crystal & case & functional & ¹¹⁵In nuclear quadrupole coupling constant [MHz] & Voronoi atomic spin population ρ [electrons] \\
\hline
c-In$_{2}$O$_{3}$ & complex formed by substitutional nitrogen on the oxygen site and substitutional zinc on the indium site, charge +2, spin 1, on the In site with 6 O at a mean 2.19 Å, about C1 symmetry, nucleus: In with 5 O at 2.10 to 2.17 Å, 3.35 Å from the atom with the most spin & r²SCAN on HSE06 geometries & 212 & 0.009 \\